Calculated properties

Formula	Symmetry	Case	Theory	Lowest q = 0 optical phonon frequency ν_opt (minus sign if imaginary) [cm⁻¹]
SnZnTe₂	R3̄m	-	PET-OMAD-S (machine-learned potential)	23.39
Sr₃Ba₃P₃ICl₂	Cm	-	hybrid DFT (HSE06)	54.66
Al₃InP₄	Pmm2	on the lattice of InAl3As4	HISS	96.21
Al₂GaInSb₄	P4̄m2	-	PBEsol+D3	40.40